First-principles data

1. reconstructed clean C54-TiSi2(001) after adsorption of 30.6 F per nm², 1.57 nm² surface cell: r²SCAN+rVV10 (remark: a rebuilt layer, which a real surface needn't reach; from a provisional projection) average ICOHP per intact back bond to Si or Ti prior to modification, for surface Ti subsequently coordinated by 1 added F -1.55 eV, average ICOHP of intact back bonds to Si and Ti after modification, for surface Ti bonded to 1 added F -1.49 eV